First-principles data

HSE06 run on β-Ga2O3 in C2/m, beryllium–fluorine defect pair (BeGa–FO), charge +1, spin 1/2, on the Ga site with 4 O at a mean 1.84 Å and the O site with 3 Ga at a mean 1.91 Å, about C1 symmetry, nucleus: O with 3 Ga at 1.87 to 1.99 Å, 2.43 Å from the atom with the most spin finished: ¹⁷O A-tensor eigenvalue of smallest magnitude = -11.2 MHz, principal component of A(¹⁷O) with the second-largest magnitude = -11.2 MHz, ¹⁷O A-tensor eigenvalue of largest magnitude = -116 MHz, core spin-polarisation contribution to A_iso(¹⁷O) = 29.8 MHz
rev-vdW-DF2 run on reaction Si(CH3)3(OCH(CH2N(CH3)2)(CH3))* → Si(CH3)2(OCH(CH2N(CH3)2)(CH3))* + CH3* on Ni(111) finished: stretched Si-C bond length in the TS geometry (bond breaking) = 2.07 Å, rigid-slab imaginary frequency at the first-order saddle point, given as a positive number = 181 cm-1, Q_ads^TS (Bader, net) = 0.04 e, ZPE(TS) − ZPE(reactant state) = -0.05 eV
PBEsol on r2SCAN+rVV10 geometries run on ferroelectric o-phase (Pca21) Hf0.5Zr0.5O2 (001) layer between two grounded Ti-terminated TiN (111) contacts, 8 cation planes thick, ordered alloy, rock-salt TiN strained to fit the film, abrupt single-domain model, polarization counted from cubic fluorite, with Al in place of the metal of the electrode's first plane at its top interface (remark: not checked against measurements; electrons in the film probably pin an interface's barrier) finished: difference in average electron barrier height of the two interfaces (polarization up minus down) = 0.05 eV
one-shot HSE06 on r2SCAN+rVV10 orbitals and geometries run on freestanding (0001)-oriented α-Al2O3 (corundum structure, R-3c) film 7 cation layers thick, indexed on a 4.8 × 4.8 × 13.0 Å cell, 2×2 cell, bare, doped with 2 Mg for Al and 1 O vacancy per 78 Å² cell, dopants in the outermost cation layer (remark: not checked against measurements) finished: solution energy (taking up rock-salt MgO and giving off corundum) = 1.087 eV per Mg
PBEsol on rescaled r2SCAN geometries run on TiSi2 in Cmcm, chlorine interstitial defect (Cl_i), most stable site, Cl next to 4 Si and 3 Ti, host Si displaced off the lattice sites, Cl taken from Cl2 gas (remark: not checked against measurements) finished: heat of solution without zero-point correction = 5.60 eV, impurity solution energy after r2SCAN zero-point correction = 5.66 eV
harmonic transition-state theory on r2SCAN+rVV10//rev-vdW-DF2 run on reaction Mo((CH3)3CN)2(N(CH3)2)2* → Mo((CH3)3CN)2(N(CH3)2)* + N(CH3)2* on Si-terminated tetragonal MoSi2(112) precovered with 1.8 (CH3)3CN per nm², 1.65 nm² cell (remark: the same calculation in rev-vdW-DF2 missed its lab check on clean surfaces' barriers; the barrier may be far too high, as the path may not begin at the reactant's lowest pose; the surface itself rearranges; the layer rearranges into a higher form than its reference, and a lower one may exist; may be too fast, as any rise to the separated fragments isn't counted) finished: log10 of the reactive uptake coefficient at 300 °C, excluding site blocking by the layer = -4.4
RPBE//rev-vdW-DF2 run on decomposition of adsorbed CH3CH2CHC to adsorbed CH3CHCHC and adsorbed H on silicon-terminated HfSi(210) (indexed with b < c < a) finished: intrinsic activation energy of the surface step, from the adsorbed reactant = 0.59 eV
r2SCAN+rVV10 run on initially bare a-Al2O3 with 9.9 HBr adsorbed per nm², 1.11 nm² cell (remark: a rebuilt layer, which a real surface needn't reach; one patch of a glass that a learned potential made) finished: HOMO level of the slab's upper half relative to vacuum = -7.63 eV, lowest unoccupied state in the upper half of the slab, referenced to the vacuum level = -3.44 eV
TASK on r2SCAN geometries run on SrTiO3 in the cubic Pm-3m structure with 12.5% of the Ti atoms replaced by Sn (2.1×10²¹ cm⁻³), periodic array of neutral dopants, at the undoped r2SCAN lattice, no spin-orbit coupling (remark: the same calculation in HSE06 missed its lab check; forms that distort the whole host were lower) finished: calculated ΔEg on doping (host-like band edges) = 0.112 eV
TASK on r2SCAN geometries run on Zn2SnO4 (P4122) with Si at 3.1×10²¹ cm⁻³ on 12.5% of Zn sites, periodic array of neutral dopants, site beside 4 O, at the undoped r2SCAN lattice, site symmetry 1, no spin-orbit coupling (remark: not checked against measurements; the host is distorted throughout the cell) finished: energy shift upon doping of the lowest component of the split valence band maximum = -0.490 eV, spectral weight carried by the lowest component of the split valence band maximum = 11 %, doping-induced shift of the second-lowest VBM-derived level = -0.018 eV, spectral weight of the second-lowest VBM-derived level = 18 %, shift upon doping of the third-lowest split VB-edge level = 0.138 eV, spectral weight of the third-lowest VBM-derived level = 28 %
DD-PBE0 on HSE06 geometries run on HfO2 in Pca21, Si on Hf's site next to Zr on Hf's site, charge +1, spin 1/2, about C1 symmetry, nucleus: Hf with 7 O at 2.10 to 2.24 Å, 3.62 Å from the atom with the most spin (remark: the electron may be partly the host's own; the isotropic part lacks core polarization) finished: ¹⁷⁷Hf Fermi contact hyperfine interaction = -8.07 MHz, axial part (A∥ − A_iso)/2 of the ¹⁷⁷Hf hyperfine tensor = 0.23 MHz
HSE06 run on O_i near the a-HfO2/a-Al2O3 interface, 1.5 Å into the amorphous Al2O3 from interface 1, bonded to 2 O at charge +2, bonded to 2 Al + 1 Hf at charge -2 (remark: one site in one model; a metastable level; not converged with the cell's size; this method missed its lab check) finished: (-1/-2) charge transition level above the a-Al2O3 VBM = 1.35 eV, thermodynamic transition level (-1/-2), energy below the conduction band minimum of amorphous Al2O3 = 4.09 eV
DD-PBE0 on HSE06 geometries run on 3C-SiC in F-43m, Mg on Si's site, 3C polytype, charge 0, spin 1, about C3v symmetry, nucleus: Si with 4 C at 1.86 to 1.89 Å, 1.86 Å from the atom with the most spin, mean of 6 alike finished: atomic spin population (Voronoi partitioning) = 0.006 electrons
B3LYP-D4/C-PCM run on first reaction intermediate formed when HF breaks the Si-O bond of SiF3-OSi(OH)3 (a model cluster for SiO2) in water, 4 further explicit waters, etchant at 1 mol/L, associative path; at this point: adduct finished: Si–O distance to the leaving group = 1.646 Å
PBEsol run on (Ca, Ti)-codoped w-AlN with Ca on 8.33% and Ti on 8.33% of cation sites, (0001) film at -3% biaxial strain, one quasi-random Al40Ca4Ti4N48 cell, uniform polarization reversal through the layered hexagonal structure (remark: not checked against measurements) finished: activation barrier for ferroelectric switching = 566.7 meV per formula unit, relative energy of the reversed state (initial state = 0, dopants not redistributed) = 12.1 meV per formula unit, Psp (half the switching charge along c) = 141.1 μC cm⁻²
r2SCAN+rVV10 run on unsupported (011) nanosheet comprising 8 cationic layers of orthorhombic Pca21-Hf0.5Zr0.5O2, polar axis c, Hf and Zr in alternate planes, with 4 H2O taken up on each face and 1 × (H⁺ taken off on the positive face and H⁺ added on the negative face) per 37 Å² cell (remark: not checked against measurements; the bare film is only metastable; some molecules are loosely bound and turn easily; sensitive to the arrangement of H) finished: ionisation potential shift relative to the clean slab (measured from the bulk valence band maximum, averaged over the two faces) = 0.21 eV
PBEsol on rescaled r2SCAN geometries run on Os2Al3 in I4/mmm, free-standing 1.5 nm diameter [100] nanowire, 40 atoms per repeat, as Al24Os16 (remark: not checked against measurements) finished: energy per atom relative to the bulk crystal at 0 K = 0.557 eV/atom, excess energy per unit nominal surface area at 0 K = 2.45 J m⁻²
r2SCAN ΔSCF run on amorphous In-Ga-Zn oxide (In:Ga:Zn = 2:1:2), Zn atom (with a share of the trapped electrons; neighbours O at 1.89, 2.04 and 2.07 Å; nearest metal In at 2.56 Å; 2.62 Å from the defect) at interstitial H (charge -1; as a hydroxyl; nearest metals Zn at 2.6 Å, Zn at 2.7 Å, In at 2.7 Å, Ga at 3.0 Å and Zn at 3.2 Å) (remark: not checked against measurements; a learned potential made the glass; it may ionize in a larger cell; metals trap two of the electrons, and in HSE06 such forms are almost never as stable as charge +1; includes a lasting rearrangement of the glass; without the cell's charged background, about 0.2 eV higher per unit of positive charge) finished: EB(Zn 2p) − ⟨EB(Zn 2p, defect-free film)⟩ = 0.03 eV
rev-vdW-DF2 run on CH2CCHCHCHCCH on the (100) surface of rhodium finished: ΔZPE of adsorption = 0 eV, net Bader charge of the adsorbate = -0.68 e, ΔΦ_ads at an area of 1.16 nm² per adsorbate = -0.81 eV, harmonic ν_max of the adsorbate = 3031 cm-1
PBEsol on r2SCAN geometries run on one-layer-thick 2D WSe2, one impact of a neutral 25 eV H atom, incident along the normal, aimed at a point 0.1 Å from the highest W atom, on a line that passes 1.84 Å from Se at the top and 1.87 Å from Se at the top, slab at 0 K, at the moment of the greatest force on the projectile (remark: not checked against measurements; one trajectory, not a mean) finished: P.E. w.r.t. the resting slab and a non-interacting projectile = 24.63 eV
transition-state theory on HSE06-D3(BJ)//r2SCAN+rVV10 run on OH-terminated Si(111) (one OH per top-layer Si), etch step (*Si)3Si(OH) + HF(g) + HF(g) → (*Si)2SiF(OH) + *SiH + HF(g) (HF breaking the Si-Si back bond, with a second HF as the proton's relay), 1.15 nm² cell (remark: r2SCAN+rVV10 missed its lab check on barriers) finished: log10 of the rate constant in s⁻¹ for passage from the adsorbed state through the TS at 25 °C = -22.5, log10 of the rate constant in s⁻¹ for passage from the adsorbed state through the TS at 250 °C = -6.7, log10 of the rate constant in s⁻¹ for passage from the adsorbed state through the TS at 600 °C = 1.8
PBEsol on r2SCAN+rVV10 geometries run on freestanding (001)-oriented monoclinic ZrO2 (P21/c) thin film with a thickness of 6 cation layers, 2×1 cell, bare, doped with 1 Sn for Zr per 54 Å² cell, dopants in the middle layers (remark: not checked against measurements) finished: solution energy (taking up rutile SnO2 and giving off monoclinic ZrO2) = 0.327 eV per Sn, doping-induced change in vacuum-level offset (absolute value) = 0.18 eV
rev-vdW-DF2 run on surface reaction Hf(NH)Br4_ads → HfBr4_ads + NH_ads at the Hf/N-terminated (100) surface of HfN (remark: this method puts whole depositions too far uphill) finished: reaction energy for separately adsorbed reactants and products = 0.94 eV
harmonic transition-state theory on rev-vdW-DF2 run on decomposition of adsorbed Ti(CH₂)(CH₃) to adsorbed Ti(CH₃) and adsorbed CH₂ on Si/Ti-terminated Ti₅Si₃(0001) (remark: this method missed its lab check on barriers; the program warned about an electronic state) finished: base-10 logarithm of the forward reaction rate constant in s⁻¹ at 200 °C = 12.3, base-10 logarithm of the forward reaction rate constant in s⁻¹ at 300 °C = 12.4, base-10 logarithm of the forward reaction rate constant in s⁻¹ at 400 °C = 12.5, log10 of the reverse rate constant in s⁻¹ at 300 °C, per site at unit coverages = 9.4